At the DFT (PBEsol) level, Ca$_{2}$ScAgS$_{4}$ (#10) shows an average nearest-neighbor distance at the 6-coordinate Sc site of 2.618 angstrom.
According to r2SCAN meta-GGA, ZrTaCSn (#156) (ordered, space group P3m1, 33% unlike pairs) has a formation energy of -0.65 eV atom⁻¹.
According to DFT (PBEsol), Sr$_{2}$Cr$_{2}$O$_{5}$ (#47) has a cell volume per atom of 12.2 Å3/atom.
According to DFT (PBEsol), Ca$_{6}$In$_{2}$O (#225) (+2% (110) biaxial strain) has a cell volume per atom of 27.4 Å3/atom.
According to SCAN, Ir$_{4}$HgGa$_{3}$ (#123) has a near-Fermi-level density of states (DOS, window half-width ≈ 0.2 eV) of 0.371 states/eV per atom.
According to HSE06 hybrid DFT, LaAg$_{3}$Sb$_{2}$ (#164) has a calculated minimum direct band gap of 0.760 eV.
According to HSE06 hybrid DFT, WPt$_{7}$ (#225) has a cell volume per atom of 15.2 Å3/atom.
According to r2SCAN meta-GGA, YSb$_{2}$O$_{4}$Cl (#123) (remark: without LO-TO splitting) has a highest phonon wavenumber at q = 0 (without LO–TO splitting) of 567 1/cm.
According to DFT (PBEsol), Sr$_{2}$MoO$_{5}$ (#5) (in the unit cell of Ca$_{2}$MoO$_{5}$) has a calculated minimum direct band gap of 2.955 eV.
According to MACE-MPA-0 (machine-learned potential), Ca$_{2}$Sc$_{3}$Se$_{6}$ (#12) has a lowest optical-branch frequency at the BZ center (negative for an imaginary mode) of 92.23 1/cm.
According to DFT (PBEsol), Cs$_{2}$PuO$_{2}$Br$_{4}$ (#12) has a formation energy of -2.03 eV atom⁻¹.
According to DFT (PBEsol), PbCd3S4 (Cc) has a directionally averaged hole effective mass (harmonic mean) of 0.890 m0 and a relative energy vs. Pm ordering of -10.70 meV/atom.